DFT results

Formula & Symmetry & Method & Calculated bandgap [eV] \\
\hline
Ba3W2O9 & R-3m & MGGAC & 3.36 \\